Formula & Space group & System & Functional & Remark & Result \\
\hline
LaYAl$_{2}$O$_{6}$ & I$\bar{4}$2m & [001] axis strained uniaxially by -3% & MACE-MPA-0 (machine-learned potential) & - & strain energy E$_{s}$ 8.815 meV per atom; uniaxial normal stress (compression negative) -8.907 GPa \\
Ti2InC & P63/mmc & -0.75% biaxial strain in the (11-20) plane & DFT (PBEsol) & - & N(E) within ~0.2 eV of E$_{F}$ 0.306 states/eV per atom; strain energy E$_{s}$ 1.746 meV per atom; mean in-plane stress σ$_{∥}$ (positive = tensile) -2.430 GPa \\
GaAl$_{2}$Sb$_{2}$As & Imm2 & - & DFT-LDA & - & V/N 26.4 Å^3/atom \\
GeSiO$_{4}$ & Ima2 & at 3 GPa & DFT (r2SCAN) & - & a 5.451 Å; b 9.171 Å; lattice constant c 7.513 Å; ρ 2.913 g cm⁻³; nearest-neighbor distance averaged over all atoms 1.643 Å \\
cubic strontium hafnium oxide & Pm$\bar{3}$m & - & DFT (PBE) & - & lowest q = 0 optical phonon frequency ν$_{opt}$ (minus sign if imaginary) -37.66 1/cm \\
HfPtSi & F-43m & -1% biaxial strain in the (110) plane & GW (G0W0 from PBE) & - & computed minimum vertical band gap 2.514 eV \\
Ba$_{2}$ScTaO$_{6}$ & P4/mmm & - & PW91 & doubtful: it includes the strain energy of another functional's geometry & formation energy -3.29 eV atom⁻¹ \\
Pb$_{2}$ZrTiO$_{6}$ (lead zirconate titanate 50/50) & Pmm2 & -2.25% equibiaxial strain in (001) & DFT (PBE) & - & strain energy E$_{s}$ 4.090 meV per atom; mean in-plane stress σ$_{∥}$ (positive = tensile) -1.841 GPa \\
PbHgTe2 & R-3m & - & DFT (PBEsol) & - & formation energy -0.18 eV atom⁻¹ \\
Hf$_{3}$CrN$_{4}$ & C2/m & - & DFT (PBEsol) & - & magnetic moment per atom 0.10 μB per atom \\
Rb$_{2}$PbSnI$_{6}$ & P4/mmm & - & PET-MAD-S 1.6 (machine-learned potential) & - & V/N 49.2 Å^3/atom \\
Ti$_{4}$Si$_{3}$Ge & P2/m & - & revPBE & - & computed band gap 0.00 eV \\
Ni$_{3}$Sn$_{4}$ & C2/m & +1.6% biaxial strain parallel to (010), zero out-of-plane strain & DFT (PBEsol) & - & nearest-neighbor distance averaged over all atoms 2.592 Å; shortest Ni–X distance (X in the first shell) 2.547 Å; longest Ni–X distance (X = first-shell neighbor) 2.779 Å \\
GeSi$_{2}$O$_{6}$ & C222 & - & AM05 & doubtful & harmonic mean of the directional hole effective masses 3.007 mₑ \\
HfZrTi2O8 & C222 & +1.6% uniaxial strain along [001], other dimensions held & DFT (PBE) & doubtful & harmonic mean of the directional hole effective masses 2.616 mₑ \\
Ba$_{2}$ZrTiO$_{6}$ & P4/mmm & +1% equibiaxial strain in (100) & PBE+U & doubtful & harmonic mean of the directional hole effective masses 1.225 mₑ \\
LaBi$_{2}$FeO$_{6}$ & R3 & at 10 GPa & DFT (r2SCAN) & - & largest single-site spin moment (m$_{max}$) 4.064 Bohr magnetons \\
SnWO5 & Amm2 & - & hybrid DFT (HSE06) & - & computed band gap 1.23 eV \\
CrMoO$_{6}$ & P4/mmm & - & DFT (PBE) & - & V/N 13.1 Å^3/atom \\
Co$_{2}$Cu$_{3}$ & R$\bar{3}$m & +3% biaxial strain parallel to (0001), zero out-of-plane strain & DFT (PBEsol) & - & magnetic moment per atom 0.63 μB per atom \\
Ba$_{2}$BiTaO$_{6}$ & Amm2 & initial space group Amm2 & DFT-LDA & doubtful & harmonic mean of the directional hole effective masses 0.195 mₑ \\
Fe$_{2}$CoNi$_{2}$ & I4mm & - & DFT (PBEsol) & - & a 2.428 Å; lattice constant c 18.10 Å; ρ 8.963 g cm⁻³; nearest-neighbor distance averaged over all atoms 2.428 Å; shortest Co–X distance (X in the first shell) 2.428 Å; longest Co–X distance (X = first-shell neighbor) 2.531 Å \\
GaIn$_{5}$N$_{6}$ & P3m1 & - & DFT (PBE) & doubtful: it includes the strain energy of another functional's geometry & formation energy 0.04 eV atom⁻¹ \\
Pb$_{5}$S$_{4}$Se & I4/mmm & - & WC & doubtful: it includes the strain energy of another functional's geometry & formation energy -0.55 eV atom⁻¹ \\